First-principles data

In2PAs [P3m1] was studied in DFT-r2SCAN, where its lowest Γ-point phonon frequency excluding acoustic modes (imaginary reported as negative) equals 30.44 cm^-1. the Al-Mo compound AlMo₅ [Cmmm, No. 65] was studied in SevenNet-l3i5 (machine-learned potential), where its lowest Γ-point phonon frequency excluding acoustic modes (imaginary reported as negative) equals 97.72 cm^-1. Within DFT-PBEsol, the Mg-Pt-Pd compound MgPtPd₂ [P4/mmm, No. 123] (under biaxial strain of +2% in the (001) plane) is found to have a lowest Γ-point phonon frequency excluding acoustic modes (imaginary reported as negative) of 121.2 cm^-1. KPbSb (potassium lead antimonide) [P4/nmm, No. 129] was studied in DFT (LDA), where its lowest Γ-point phonon frequency excluding acoustic modes (imaginary reported as negative) equals 38.65 cm^-1. Within HISS, delafossite CuAlO₂ [R-3m, No. 166] is found to have a lowest Γ-point phonon frequency excluding acoustic modes (imaginary reported as negative) of 154.7 cm^-1. Mg2CuSn [F-43m] (on the lattice of Li2CuSn) was studied in DFT-PBEsol, where its lowest Γ-point phonon frequency excluding acoustic modes (imaginary reported as negative) equals 136.7 cm^-1. Within DFT-PBEsol, RbLiCl2 [P4/nmm] (+0.8% uniaxial strain along [001]) is found to have a lowest Γ-point phonon frequency excluding acoustic modes (imaginary reported as negative) of 38.51 cm^-1, a direction-averaged optical dielectric constant of 2.613, a long-wavelength refractive index n∞ averaged over polarisation directions of 1.616 and a refractive index difference ne − no of -0.021. Within DFT-HSE06, ordered Cd₀.₄Zn₀.₆Se₀.₆Te₀.₄ [R3m, No. 160] is found to have a lowest Γ-point phonon frequency excluding acoustic modes (imaginary reported as negative) of 26.63 cm^-1. Ga₅N₃As₂ [R3m, No. 160] (under biaxial strain of -1% in the (10-10) plane) was studied in DFT-r2SCAN, where its lowest Γ-point phonon frequency excluding acoustic modes (imaginary reported as negative) equals 48.28 cm^-1. KHBr₂ [C2/c, No. 15] (keeping the KHI₂ lattice) was studied in DFT-r2SCAN, where its lowest Γ-point phonon frequency excluding acoustic modes (imaginary reported as negative) equals -41.23 cm^-1, its direction-averaged optical dielectric constant equals 2.186 and its long-wavelength refractive index n∞ averaged over polarisation directions equals 1.478. Within DFT-HSE06, the Ru-Cu-Al compound RuCuAl₂ [R3m, No. 160] is found to have a lowest Γ-point phonon frequency excluding acoustic modes (imaginary reported as negative) of 95.71 cm^-1. Within DFT-r2SCAN, ordered In₀.₄Al₀.₆As [I-4m2, No. 119] (pressurized to 1 GPa) is found to have a lowest Γ-point phonon frequency excluding acoustic modes (imaginary reported as negative) of 50.20 cm^-1. YAgSeTe [R-3m, No. 166] was studied in DFT-PBEsol, where its lowest Γ-point phonon frequency excluding acoustic modes (imaginary reported as negative) equals 36.15 cm^-1. Ge₃Si₆C [Cm, No. 8] (+3% uniaxial deformation along [001], cell otherwise fixed) was studied in DFT-PBEsol, where its lowest Γ-point phonon frequency excluding acoustic modes (imaginary reported as negative) equals 94.40 cm^-1. LaMoN₃ (lanthanum molybdenum nitride) [Ama2, No. 40] was studied in DFT-r2SCAN, where its lowest Γ-point phonon frequency excluding acoustic modes (imaginary reported as negative) equals 33.93 cm^-1. Ti₂N₂O [I4/mmm, No. 139] (keeping the Zr₂N₂O lattice) was studied in PET-MAD-S 1.6 (machine-learned potential), where its lowest Γ-point phonon frequency excluding acoustic modes (imaginary reported as negative) equals 121.0 cm^-1.